Ag4 S7 Te1 (P1), +3.6% (001) biaxial strain
functional: HSE06
computed band gap: 2.4 eV